Calculated properties

Task: estimate the PBEsol (partly with r²SCAN force constants) + T-matrix and Boltzmann transport result for bismuth replacing silicon in 3C-silicon carbide in F4̄3m (net charge +1 per defect, number density 1 x 10^20/cm^3, scattering by free charge carriers excluded) (remark: the same calculation in r2SCAN missed its lab check on dopants that give free carriers; the defect's scattering is probably a little low; from a small supercell, whose images affect the defect strongly).
Answer: avg. phonon-defect relaxation rate 1/τ_def (f = 2 THz) 7.5 ns⁻¹, avg. phonon-defect relaxation rate 1/τ_def (f = 3 THz) 360 ns⁻¹, avg. phonon-defect relaxation rate 1/τ_def (f = 4 THz) 330 ns⁻¹, avg. phonon-defect relaxation rate 1/τ_def (f = 6 THz) 67 ns⁻¹, avg. phonon-defect relaxation rate 1/τ_def (f = 8 THz) 71 ns⁻¹ and avg. phonon-defect relaxation rate 1/τ_def (f = 12 THz) 71 ns⁻¹